Calculations on a neutral indium vacancy defect (site 2 of 2) in trigonal AlAs4GaIn2 (space group P3m1) (32-atom cell, from the pure elements) with LDA (remark: doubtful: it includes the strain energy of another functional's geometry) yield a defect formation enthalpy ΔH$_{f}$ of 3.05 eV.
With mBEEF, we obtain for the Gd2S3-type Sc$_{2}$O$_{3}$ (100) surface (space group Pnma) (d$_{slab}$ = 5.6 Å) a CBM depth below vacuum of 3.10 eV.
With MACE-MPA-0 (machine-learned potential), we obtain for CaSr$_{5}$O$_{6}$ (space group C2/m) (remark: without LO-TO splitting) a highest-frequency Γ mode without LO–TO splitting of 417 cm-1.
With r²SCAN, we obtain for In substituting for Sn in BaAu2SnS4 (space group C2221) (1 in 4) a substitutional energy of 0.18 eV.
Calculations on a 2D slab of LaI$_{3}$ (space group Cmcm) (N = 2 layers) with r2SCAN+D4 yield a cleavage energy of 0.18 J/m^2.
Calculations on a 2D slab of PtTaSe$_{5}$ (space group Cmcm) (1 ML) with r2SCAN+D3(BJ) yield a formation energy of -0.51 eV atom⁻¹.
With rMS-RPBEl, we obtain for the Pd$_{2}$Pt$_{4}$V (001) surface (space group C2/m) (d$_{slab}$ = 12.2 Å) (remark: doubtful: it includes the strain energy of another functional's geometry) a specific surface energy of 2.01 J/m^2.
Calculations on Mn substituting for Co in Fe4CoAl5 (space group P4/mmm) (1 in 4) with BEEF-vdW (remark: doubtful: it includes the strain energy of another functional's geometry) yield a substitutional energy of 0.74 eV.
With PBEsol, we obtain for InTlZn$_{3}$Se$_{6}$ (space group R3) a v$_{t}$ (polycrystal) of 1.863 km/s and a Θ$_{D}$ (elastic) of 211.2 K.
With HSE06, we obtain for a W$_\text{Ta}$ center in MnNb$_{2}$Ta$_{2}$ (space group I4/mmm) (substituted fraction x = 1/10) a DOS near E$_{F}$ (about ±0.4 eV) of 0.660 states/eV per atom.
Calculations on the AgNiF$_{2}$ (11$\bar{2}$0) surface (space group R$\bar{3}$m) (d$_{slab}$ = 5.8 Å) with r²SCAN yield a maximum local spin moment of 1.740 μB.
With PBEsol, we obtain for MoLi$_{2}$NaO$_{3}$F$_{3}$ (space group R3) (remark: doubtful) a m$_{h}$* (harmonic average over directions) of 4.213 m₀.
With PBEsol, we obtain for a neutral P$_\text{i}$ center in Ru$_{2}$BaAsP (space group I4mm) (25 atoms per supercell, pure elements as reference) a defect formation enthalpy ΔH$_{f}$ of 0.73 eV.
Calculations on the AlCe (110) surface (space group Cmcm) (d$_{slab}$ = 14.4 Å) with PBEsol yield a specific surface energy of 1.28 J/m^2.
Calculations on Al$_{4}$Ti$_{2}$Hf (space group I4/mmm) with HSE06 (remark: doubtful: it includes the strain energy of another functional's geometry) yield a formation energy of -0.44 eV atom⁻¹.
Calculations on a neutral V$_\text{Y}$ center in Al$_{2}$Ga$_{3}$Y (space group P$\bar{3}$m1) (36 atoms per supercell, pure elements as reference) with HSE06 (remark: doubtful: it includes the strain energy of another functional's geometry) yield a defect formation enthalpy ΔH$_{f}$ of 3.70 eV.